Calculated properties

compound & symmetry & case & method & remark & result \\
\hline
Pb2ZrTiO6 & R3m & Re on Zr's site & DD-RSH-CAM & spin-orbit coupling matters here, and is left out; less sure for a partly filled d or f shell & triple donor level (+3/+2) above Ev 1.97 eV; triple donor level (+3/+2) below Ec 2.44 eV; transition level (+2/0) above Ev 2.24 eV; transition level (+2/0) below Ec 2.18 eV; acceptor level (0/−1) above Ev 3.35 eV; acceptor level (0/−1) below Ec 1.07 eV \\
fluorinated (1̄11) facet of m-HfO₂ (θ_F = 18.3 nm⁻²) & - & F atom (bonded to C; one of 3 alike) of intact adsorbed CF3COOH, adsorbed at a surface density of 0.76 × 10¹⁴ per cm² & PBEsol ΔSCF on r2SCAN+rVV10 geometries & its lab check passed, but had no case like this; the surface is metastable, as it has a lower form; a bond of the surface opens & BE(F 1s) relative to E_vac of the surface prior to adsorption (single-line experimental calibration) 694.39 eV \\
gaseous IrCl(PF3)2 & - & name: chlorobis(trifluorophosphine)iridium & binary-encounter-Bethe (BEB) theory on G0W0 levels//ωB97X-D3(BJ) & not checked against measurements & 10 eV total electron ionisation (EI) cross-section 0.109 Å²; 12 eV total electron ionisation (EI) cross-section 0.851 Å²; 15 eV total electron ionisation (EI) cross-section 2.66 Å²; 20 eV total electron ionisation (EI) cross-section 6.04 Å²; 30 eV total electron ionisation (EI) cross-section 12.4 Å²; 50 eV total electron ionisation (EI) cross-section 18.4 Å² \\
amorphous indium zinc oxide with an atomic In:Zn ratio of 1:2 & - & In atom (bonded to 5 O at 2.09 to 2.21 Å), melt-quench model no. 3, without defects & HSE06 on r2SCAN geometries & such values missed their lab check, which had only other elements; a learned potential made the glass & C_Q(¹¹⁵In) 225 MHz \\
cassiterite (SnO₂) & - & point defect C_O, spin-polarized, total moment 0 μB at charge state 0 and 1 μB at charge state -1 & HISS & one charge is never the lowest (negative U); a lower electronic state was found; such values missed their lab check & lattice relaxation energy in charge state 0, starting from the relaxed structure of charge state -1 0.91 eV; HR factor, q = 0, starting at the q = -1 geometry 21; energy of the effective phonon mode at charge 0, 1D configuration coordinate for the 0/-1 transition 35 meV; lattice relaxation energy in charge state -1, starting from the relaxed structure of charge state 0 0.91 eV; HR factor, q = -1, starting at the q = 0 geometry 21; energy of the effective phonon mode at charge -1, 1D configuration coordinate for the 0/-1 transition 37 meV \\
CH4 adsorbed on Si-terminated MnP-type RhSi(011) (axes b < a < c) precovered with 8.8 CH3 per nm² & - & 1.58 nm² cell & r2SCAN+rVV10//rev-vdW-DF2 & the same calculation in rev-vdW-DF2 missed its lab check on clean surfaces; the layer rearranges into a lower form than its reference; the search may have missed a lower arrangement of the layer & binding energy to the surface (negative if bound) -0.14 eV; change in adsorbate binding energy from the clean surface (positive = weakened, negative = strengthened) 0.04 eV \\
(112̄0) face of 4H-SiC, initially bare, after uptake of 3.7 O per square nanometre & - & removal of one surface atom as SiO(g), A = 1.07 nm² per surface cell & RPBE//r2SCAN+rVV10 & not checked against measurements; a lower structure may exist; a rebuilt layer, which a real surface needn't reach; an upper bound & energy of removal at the most favourable site found, using surface ligands where any are needed 5.57 eV \\
third transition state in the aqueous cleavage of the Si-Si bond of Si(OH)3-Si(GeH3)3 (a cluster model of SiGe) by HF & - & 3 further explicit waters, etchant at 1 mol/L, associative path; at this point: 3 H transfers & B3LYP-D4/C-PCM & - & Si-Si bond distance (bond to the leaving group) 3.995 Å; imaginary frequency magnitude 979 1/cm \\
β-Si₃N₄(0001) with surface group densities of 6.0 nm⁻² for NH₂ and 6.0 nm⁻² for NH & - & etch step (*N)2(*NH)SiBr + H2O(g) → (*N)2(*NH)Si(OH) + HBr(g) (H2O replacing Br), 1.50 nm² slab model & transition-state theory on HSE06-D3(BJ)//r2SCAN+rVV10 with a CCSD(T) cluster correction & r2SCAN+rVV10 missed its lab check on barriers; the saddle may be that of another motion & log10 reaction rate (s⁻¹ per free site, from gas, 1 Torr, 25 °C) -19.6; log10 reaction rate (s⁻¹ per free site, from gas, 1 Torr, 250 °C) -9.7; log10 reaction rate (s⁻¹ per free site, from gas, 1 Torr, 600 °C) -4.2; log10 of the forward rate constant (s⁻¹) at 25 °C, starting from the adsorbed reactant -15.8; log10 of the forward rate constant (s⁻¹) at 250 °C, starting from the adsorbed reactant -3.0; log10 of the forward rate constant (s⁻¹) at 600 °C, starting from the adsorbed reactant 3.9 \\
non-crystalline In–Ga–Zn oxide with [In]:[Ga]:[Zn] = 2:3:1 & - & Ga atom (bonded to 5 O; 3.99 Å from the defect) at an O vacancy with one H 2.5 Å away (charge -1; as H on metal; the missing O was bonded to 2 In, 1 Ga and 1 Zn; the metals nearest to the vacant site are In at 1.6 Å, Ga at 1.7 Å, Zn at 2.3 Å, In at 2.6 Å and In at 3.5 Å) & HSE06 on r2SCAN geometries & such values missed their lab check; a learned potential made the glass; metals trap two of the electrons, and in HSE06 such forms are almost never as stable as charge +1; the sign means little, as η is near 1 & C_Q (e²qQ/h) of ⁷¹Ga -12.7 MHz \\
bare GaAs(110) surface & - & gain peak (mostly the symmetric C-H stretch of CH3 bonded to Si) in the infrared difference spectrum (after less before, reacting groups only, field normal to the surface, 20 cm-1 line width) of the step SiMe3(NMe2) → SiMe3* + NMe2*, A_cell = 1.4 nm² & r2SCAN+rVV10 & the product may have lower forms & band position (harmonic approximation) 3010 1/cm \\
surface reaction (CH₃)₂NNH₂* → CH₃N(CH₂)NH₂* + H* on the (111) face of iridium at an initial methylcyclopentadienyl (MeCp) coverage of 1.9 nm⁻² & - & lateral cell area: 1.61 nm² & harmonic transition-state theory on rev-vdW-DF2 & this method missed its lab check on clean surfaces' barriers; may be too fast, as any rise to the separated fragments isn't counted & log10(kf/s⁻¹) at 200 °C 4.9; log10(kf/s⁻¹) at 300 °C 6.2; log10(kf/s⁻¹) at 400 °C 7.1 \\
vertical heterostructure of one ZrSe₂ monolayer on one polar α-In₂Se₃-type In₂S₃ monolayer & - & 1×1 ZrSe₂ overlayer on the sixfold side of a 1×1 polar layer strained to match it, polarization directed away from the overlayer & optB86b-vdW & not checked against measurements; rough, as the gap is nearly or fully closed & step in the planar-averaged electrostatic potential, upper vacuum minus lower -1.375 V \\
rock-salt MgO & - & (Va_Mg + N_O) complex, charge -1, spin 1, about C2v symmetry, nucleus: O with 6 Mg at 2.09 to 2.11 Å, 3.01 Å from the atom with the most spin, mean of 2 alike & hybrid DFT (HSE06) & - & ¹⁷O HFC principal value Aii (lowest in magnitude) 1.07 MHz; ¹⁷O HFC principal value Aii (second largest in magnitude) 1.48 MHz; ¹⁷O principal hyperfine coupling constant (largest in magnitude) 1.50 MHz; A_iso^core(¹⁷O) -0.16 MHz \\
amorphous In-Ga-Zn oxide (In:Ga:Zn = 4:1:1) & - & Ga atom (bonded to 5 O; 3.73 Å from the defect) at interstitial H (charge -1; as a hydroxyl; nearest metals Zn at 2.4 Å, In at 2.7 Å, In at 3.1 Å, Ga at 3.1 Å and Ga at 3.2 Å) & LAK on r2SCAN geometries & such values missed their lab check; a learned potential made the glass; it may ionize in a larger cell; metals trap two of the electrons, and in HSE06 such forms are almost never as stable as charge +1; includes a lasting rearrangement of the glass & C_Q (e²qQ/h) of ⁷¹Ga -18.3 MHz \\
low-density amorphous InGaZnO₄ (5.53 g/cm³) & - & Zn atom (bonded to 4 O; 3.42 Å from the defect) at an O vacancy with one H 2.6 Å away (charge -1; as H on metal; the missing O was bonded to 2 In and 1 Zn; the metals nearest to the vacant site are In at 1.5 Å, In at 1.9 Å, Zn at 3.3 Å, Zn at 3.4 Å and Zn at 3.5 Å) & LAK on r2SCAN geometries & such values missed their lab check; a learned potential made the glass; the structure isn't a minimum in HSE06; metals trap two of the electrons, and in HSE06 such forms are almost never as stable as charge +1 & zinc-67 quadrupolar coupling C_Q -14.3 MHz \\